orthorhombic Ge7Si3 (Imm2)
functional: PBE
ΔE_f: 0.0 eV atom⁻¹

orthorhombic ZnCdAs4 (F222), As-site Te (Te(As)), 1 in 16
functional: r2SCAN
lattice parameter a: 4.633 Å
unit cell dimension b: 10.88 Å
c-axis length: 11.40 Å
mean distance between the dopant and its 4 nearest neighbours: 2.786 Å
change in cell volume per atom: 2.367 %

monoclinic Ir2MnTiBr12 (C2)
functional: HSE06
net magnetization: 0.3 μ_B/atom

trigonal Si2CGe (P3m1), (11-20) slab, 3.5 Å film
functional: optB88-vdW
CBM depth below vacuum: 4.4 eV

tetragonal AlZrC2 (P4/mmm), (110) slab, 6.8 Å film
functional: PBEsol
surface energy: 1.3 J/m²

InAlN2 (P3m1)
functional: r2SCAN
lattice parameter a: 3.309 Å
c-axis length: 5.456 Å

orthorhombic Al3GaN4 (C222), neutral missing Ga atom (v(Ga)), under -2.4% of biaxial strain in the (110) plane ({100} on the underlying cubic axes), 32-atom cell
functional: PBEsol
mean outward NN displacement Δr around the defect: 0.130 Å
maximum host-atom displacement: 0.131 Å

trigonal CSi3 (P3m1), neutral missing Si atom (v(Si)) (next to 3 C), 36-atom cell, C-rich
functional: PET-OMat-S (machine-learned potential)
energy of formation: 2.4 eV

InSb3SeTe5 (Pm), sheet, 1 layer
functional: PBE+D3(BJ)
remark: doubtful
valence band maximum below the vacuum level: 4.9 eV

tetragonal RhLaSi3 (I4mm), (100) slab, 6.4 Å film
functional: r2SCAN
remark: doubtful
electronic DOS in a window of about ±0.2 eV centered on the Fermi energy: 0.400 states/eV per atom

NbW3S7Se (P3m1), neutral Se-on-S antisite (site 2 of 7), 36-atom cell
functional: PBE+D3(BJ)
mean outward NN displacement Δr around the defect: 0.038 Å
maximum host-atom displacement: 0.043 Å

SnGeSi2O8 (P1)
functional: PBE
remark: doubtful: it includes the strain energy of another functional's geometry
ΔE_f: -2.1 eV atom⁻¹

rhombohedral GeTe, neutral Ge-on-Te antisite (Ge(Te)), 32-atom cell
functional: r2SCAN
remark: doubtful
net spin magnetic moment per cell: 0.443 μ_B
largest single-site spin moment (m_max): 0.071 μ_B

TaS2, sheet
functional: LDA
remark: doubtful
electronic DOS in a window of about ±0.4 eV centered on the Fermi energy: 0.605 states/eV per atom

tetragonal NiNb4Si (P4/mcc)
functional: PBEsol
ΔE_f: -0.4 eV atom⁻¹

Hf2ZrTiO8 (Pm), neutral Hf vacancy (site 1 of 2), 24-atom cell
functional: PBEsol
mean outward NN displacement Δr around the defect: 0.229 Å
maximum host-atom displacement: 1.352 Å